Calculations on Ba2 F10 Mg3 (C2/m) with hybrid DFT (HSE06) yield a computed band gap of 9.60 eV.